Simulation summary

R-3c InBO3(10-14) on P41212 TeO2(100) by r²SCAN+rVV10 → work of separation 0.742 J/m2, d_min (film–substrate) 2.18 angstrom, interfacial dipole shift 1.17 eV